Calculated properties

[DFT (r2SCAN)] double perovskite WMgLaNaO₆ (space group C2/m): mean electronic permittivity = 4.10